Computed values

Sc<sub>6</sub>IrGa<sub>3</sub> [P2<sub>1</sub>/m] by r2SCAN meta-GGA → electronic density of states N(E<sub>F</sub>) with SO coupling 0.50 per eV per atom
Y<sub>2</sub>Ni<sub>3</sub>PtGa<sub>2</sub> [P3m1] by r2SCAN meta-GGA → electronic density of states N(E<sub>F</sub>) with SO coupling 0.51 per eV per atom
Ba<sub>3</sub>NiAu [C2/m] by r2SCAN+rVV10 → electronic density of states N(E<sub>F</sub>) with SO coupling 0.79 per eV per atom
BaAuIn<sub>3</sub> [I4mm] by r2SCAN meta-GGA → electronic density of states N(E<sub>F</sub>) with SO coupling 0.39 per eV per atom
BaCuPuTe<sub>4</sub> [P2<sub>1</sub>/m] by r2SCAN+rVV10 → electronic density of states N(E<sub>F</sub>) with SO coupling 0.44 per eV per atom
PdV4Te8 [R-3m] by r2SCAN+rVV10 → electronic density of states N(E<sub>F</sub>) with SO coupling 0.68 per eV per atom
Mg12In5Bi2 [C2/m] by r2SCAN meta-GGA → electronic density of states N(E<sub>F</sub>) with SO coupling 0.38 per eV per atom
Mg<sub>2</sub>In<sub>5</sub>Bi<sub>4</sub> [P2/m] by r2SCAN+rVV10 → electronic density of states N(E<sub>F</sub>) with SO coupling 0.41 per eV per atom
Hf<sub>2</sub>Rh [I4/mmm] by r2SCAN meta-GGA → electronic density of states N(E<sub>F</sub>) with SO coupling 0.68 per eV per atom, cohesive energy E<sub>c</sub> including the spin-orbit interaction 6.41 eV/atom
YCu<sub>2</sub>Sb<sub>2</sub>O<sub>4</sub>Se<sub>2</sub> [I4/mmm] by r2SCAN+rVV10 → electronic density of states N(E<sub>F</sub>) with SO coupling 0.18 per eV per atom
Al2PtPdSr [P4/nmm] by r2SCAN meta-GGA → electronic density of states N(E<sub>F</sub>) with SO coupling 0.45 per eV per atom
Y<sub>2</sub>RhIr [P4/mmm] by r2SCAN meta-GGA → electronic density of states N(E<sub>F</sub>) with SO coupling 0.43 per eV per atom, cohesive energy E<sub>c</sub> including the spin-orbit interaction 5.82 eV/atom
TaNb<sub>2</sub>Ir [P4<sub>2</sub>/mmc] by r2SCAN meta-GGA → electronic density of states N(E<sub>F</sub>) with SO coupling 0.46 per eV per atom, cohesive energy E<sub>c</sub> including the spin-orbit interaction 7.18 eV/atom
Fr<sub>2</sub>Tl<sub>2</sub>Pb [C2/c] by r2SCAN meta-GGA → electronic density of states N(E<sub>F</sub>) with SO coupling 0.23 per eV per atom
Ca<sub>8</sub>Mg<sub>2</sub>Pt [C2/m] by r2SCAN meta-GGA → electronic density of states N(E<sub>F</sub>) with SO coupling 0.97 per eV per atom, cohesive energy E<sub>c</sub> including the spin-orbit interaction 2.50 eV/atom
Nb<sub>2</sub>Fe<sub>3</sub>Pt<sub>4</sub> [C2/m] by r2SCAN meta-GGA → electronic density of states N(E<sub>F</sub>) with SO coupling 0.60 per eV per atom, cohesive energy E<sub>c</sub> including the spin-orbit interaction 5.68 eV/atom
Pd<sub>5</sub>PbSb [P4/mmm] by r2SCAN meta-GGA → electronic density of states N(E<sub>F</sub>) with SO coupling 0.40 per eV per atom
Au<sub>3</sub>In<sub>2</sub>Sn<sub>2</sub> [C2/m] by r2SCAN meta-GGA → electronic density of states N(E<sub>F</sub>) with SO coupling 0.38 per eV per atom
Ca<sub>2</sub>NiPtSn<sub>4</sub> [Amm2] by r2SCAN meta-GGA → electronic density of states N(E<sub>F</sub>) with SO coupling 0.32 per eV per atom
Ba<sub>4</sub>IrGa [C2/c] by r2SCAN meta-GGA → electronic density of states N(E<sub>F</sub>) with SO coupling 0.43 per eV per atom
HfNTe [Pmmn] by r2SCAN+rVV10 → electronic density of states N(E<sub>F</sub>) with SO coupling 0.27 per eV per atom
Ag<sub>14</sub>InBi [P4/mmm] by r2SCAN meta-GGA → electronic density of states N(E<sub>F</sub>) with SO coupling 0.30 per eV per atom
Mg<sub>11</sub>Ni<sub>4</sub>Sn<sub>9</sub> [Cmmm] by r2SCAN meta-GGA → electronic density of states N(E<sub>F</sub>) with SO coupling 0.38 per eV per atom
ScCoSn [P4/nmm] by r2SCAN meta-GGA → electronic density of states N(E<sub>F</sub>) with SO coupling 0.51 per eV per atom